[r2SCAN+rVV10] BaTiO₃ with the perovskite structure, (111) film at +2% biaxial strain, space group Cm (remark: not checked against measurements): average bond length at the Ba sites = 2.858 Å, minimum first-shell bond length R_min of Ba = 2.759 Å, Ba effective coordination number = 11.8, maximum Ba displacement from the ideal position = 0.13 Å, average bond length at the Ti sites = 1.932 Å, minimum first-shell bond length R_min of Ti = 1.864 Å
[BEEF-vdW on rescaled rev-vdW-DF2 geometries] C substituting for one Si atom at a depth of 0.5 Å in Si/Ti-terminated C54-TiSi₂(131), axes a < b < c (remark: the same calculation in rev-vdW-DF2 missed its lab check on pure metals; a host atom moved far off its site): energy cost of replacing one silicon atom by carbon, relative to gaseous CH₄ less 2 H₂ and to solid silicon = 2.81 eV, ΔE_seg (this site minus the equivalent site at 4.6 Å depth) = -1.41 eV
[PBEsol on r2SCAN+rVV10 geometries] 4-formula-unit SrTiO₃ perovskite supercell with 1 Ba substituted for Sr, (111) film at 0% biaxial strain, space group Pm, pseudocubic axes a ≤ b ≤ c (remark: not checked against measurements; for one orientation of the dopants): average Born effective charge of Ti along the a axis = 7.00 e, mean titanium dynamical effective charge along the b axis = 6.87 e, mean Born effective charge Z*_cc of Ti = 6.87 e, average Born effective charge of O along the a axis = -3.20 e, mean oxygen dynamical effective charge along the b axis = -3.16 e, mean Born effective charge Z*_cc of O = -3.16 e
[B2GP-PLYP-D3(BJ)//ωB97X-D3(BJ)] H atom elimination from SiHCl upon gas-phase electron capture to leave the SiCl⁻ anion (remark: not checked against measurements): thermodynamic threshold energy at 0 K = 1.84 eV
[rev-vdW-DF2] adsorbed AlH₂F on Ir(111) (remark: this method missed its lab check; a bond is so stretched that an adsorbate may be little more than its pieces): ΔE_ads (negative for stable adsorption) = -4.04 eV, formation energy relative to Al(s), HF(g) and H₂(g) = -4.48 eV
[a collision-limit estimate on ωB97M(2)//PBE0-D3(BJ)] gas-phase reaction SiH3(tBu) → SiH3 + tBu (remark: not checked against measurements): log₁₀ of the upper-bound high-pressure-limit rate coefficient in s⁻¹ at 200 °C = -17.6, log₁₀ of the upper-bound high-pressure-limit rate coefficient in s⁻¹ at 300 °C = -11.1, log₁₀ of the upper-bound high-pressure-limit rate coefficient in s⁻¹ at 400 °C = -6.6
[PBEsol on r2SCAN+rVV10 geometries] anatase TiO2 with 1 Hf for Ti in 8 formula units, (001) film at 0% biaxial strain, space group P-42m, the ideal anatase cell's axes a ≤ b (remark: not checked against measurements): average Born effective charge of Ti along the a axis = 6.47 e, mean titanium dynamical effective charge along the b axis = 6.47 e, mean Born effective charge Z*_cc of Ti = 5.55 e, average Born effective charge of Hf along the a axis = 5.81 e, mean hafnium dynamical effective charge along the b axis = 5.81 e, mean Born effective charge Z*_cc of Hf = 5.75 e
[DFT (r2SCAN)] molybdenum in Im3̄m, Na diffusing by the vacancy mechanism, on Mo's site, paired with a vacancy of Mo (remark: this method missed its lab check on differences between solutes): intrinsic diffusion activation energy (equilibrium vacancies) = 4.16 eV, Q at fixed vacancy concentration = 1.05 eV
[RPBE//rev-vdW-DF2] the reaction TiCl4* + AlCl3* → AlCl4* + TiCl3* on Al-terminated γ-TiAl(110) (remark: this method puts whole depositions too far uphill; may include the slab's own magnetism): ΔE_rxn (species adsorbed separately) = 0.68 eV
[PBEsol ΔSCF on r2SCAN+rVV10 geometries] bare Si(100), with buckled dimers (p(2×2)), C atom (bonded to 2 O and C, and to Si of the surface) of intact adsorbed acetic acid, coverage 0.85 per nm²: binding energy E_b of the carbon 1s level with respect to the vacuum level of the surface without adsorbates (calibrated to one measured line) = 291.73 eV
[HISS] monoclinic hafnium dioxide, Ta incorporated on the Hf sublattice (Ta_{Hf}), net spin 0 μB at charge +1 and 1 μB at charge 0 (remark: such barriers missed their lab check, and real ones can be far lower): height of the crossing point above the initial-state minimum in the configuration coordinate diagram, electron capture at q = +1 = 0.09 eV, Marcus barrier for electron capture in charge state +1 = 0.08 eV
[B2GP-PLYP-D3(BJ)//ωB97X-D3(BJ)] loss of SiH₃O from GeCl₃(OSiH₃) to give GeCl₃ in the gas phase (remark: not checked against measurements): 0 K bond dissociation energy = 4.44 eV
[r2SCAN+rVV10//rev-vdW-DF2] CH₂C(CH)OH(a) → CHC(CH)OH(a) + H(a) on the Ni(111) facet (remark: the same calculation in rev-vdW-DF2 missed its lab check): transition-state energy relative to the adsorbed reactant = 0.53 eV
[r2SCAN + Landauer transport] Co_Al substitution at the Σ3 (112)[11̄0] STGB in CsCl-type RuAl, 2.29 solute atoms per nm² (remark: this method missed its lab check on pure metals' clean boundaries; what a magnetic solute adds depends strongly on the functional; the functionals differ on the solute's moment; may not be converged): spin-resolved specific resistance (spin up) = 1.76 fΩ m², RA_↓ = 1.97 fΩ m²
[RPBE//r2SCAN+rVV10] clean GaAs(111)B-2×2, reaction As2(g) → As2* (adsorption of a growth species), 1.66 nm² cell (remark: not checked against measurements; a bond of the slab itself opens): energy of the adsorbed system relative to the separated surface and adsorbate = -0.16 eV
[DFT (r2SCAN)] Σ19 (532)[-111] symmetric tilt grain boundary in CsCl-type RhAl: shortest Al–Al interatomic distance = 2.63 Å, minimum Al-Rh distance = 2.41 Å, shortest Rh–Rh interatomic distance = 2.69 Å